## Ba₂Ca₃Ga₂ (C2/m)
r²SCAN results
magnetic moment: 0.00 μB/atom

## Ti₂MnIr₂AgAl₂ (P-4m2)
r²SCAN results
Re(ε) at 633 nm: 17
ε″(633 nm): 20

## BiTa7O19 (P6322)
r²SCAN shifted to the HSE06 gap results
ordinary refractive index at 589 nm: 2.29
refractive index along the c axis at 589 nm: 2.34

## Mg₅FeO₆ (C2/m)
r²SCAN+U shifted to the HSE06 gap results
E_onset (direct absorption, α = 1/μm): 4.80 eV
calculated E_onset − E_g: 1.12 eV
E_onset (direct absorption, α = 10/μm): 5.90 eV
α_direct at λ = 589 nm: 0.00 per μm
ideal PCE at 0.5 μm absorber thickness (direct transitions only): 0.1 %

## Sc₂Cu (Cmcm)
r²SCAN results
reflectance at 450 nm: 43 %
reflectance at 550 nm: 50 %
reflectance at 633 nm: 50 %
reflectance at 650 nm: 51 %

## RbBeP (C2/m)
r²SCAN+rVV10 results
first-neighbor distance r(Be–P): 2.12 angstrom
first-neighbor distance r(Rb–Be): 3.29 angstrom

## BaCoF4 (Cc)
r²SCAN+U results
B/G ratio: 2.34
longitudinal elastic wave velocity (v_l): 4.37 km s⁻¹
speed of sound (transverse waves): 2.28 km s⁻¹
Debye sound velocity v_D: 2.55 km s⁻¹
Debye characteristic temperature: 308 K
amorphous limit of the lattice thermal conductivity: 0.82 W/m·K

## PdCu₄Au (P2₁/m)
r²SCAN results
distance between nearest copper atoms: 2.42 angstrom
first-neighbor distance r(Pd–Cu): 2.55 angstrom
first-neighbor distance r(Cu–Au): 2.57 angstrom

## NbV3W2 (Cmmm)
r²SCAN results
mean Bader charge on niobium atoms: 0.11 e
mean Bader charge on vanadium atoms: 0.57 e
mean Bader charge on tungsten atoms: -0.92 e

## Ba₃AlN₃ (P2₁/c)
r²SCAN results
second-order elastic constant C46: 1.9 GPa

## Na₂CuSb₂ (C2/m)
r²SCAN+rVV10 results
interband part of Im ε(ω) at a photon energy of 3 eV: 12
interband part of Im ε(ω) at a photon energy of 5 eV: 7.8

## NdBr₂F (R3m)
r²SCAN+rVV10 results
remark: 4f levels left out
distance to the convex hull: 0.0 meV per atom
density ρ: 5.24 g cm⁻³